First-principles data

hybrid DFT (HSE06) predicts that an O-vacancy defect near the Hf0.5Zr0.5O2(100) (orthorhombic)/SiO2 (amorphous) interface (4.4 Å into the amorphous SiO2 from interface 1, at a site bonded to 2 Si) (remark: one site in one model; a metastable level; not converged with the cell's size; this method missed its lab check; includes rebonding) has a vertical level above valence band of orthorhombic Hf0.5Zr0.5O2 (charge +1 to +2) of 1.70 eV, a structural relaxation energy after vertical charging, q = +1 to q = +2 of 2.50 eV and a ΔQ (+2/+1) of 10.1 amu^½ Å.